Simulation summary

Crystal  System  Functional  Remark  Solute binding energy at the most stable site relative to a substitutional site in bulk Rh, negative if bound [eV]
Ni at the coincidence interface of Rh(111) with two sheets of graphene  one solute atom per 0.81 nm², matched at 13:16 surface cells, rotated by 13.9°, graphene strained by -1.6% and -1.6%  r2SCAN+rVV10  not checked against measurements; an idealized interface, with no sites tried inside the graphene  -0.23
fcc Rh Σ3(111)[1-10] symmetrical tilt grain boundary with Zn solute  one segregated atom for every 0.75 nm² of boundary  DFT (PBEsol)  the same calculation in r2SCAN missed its lab check  -0.11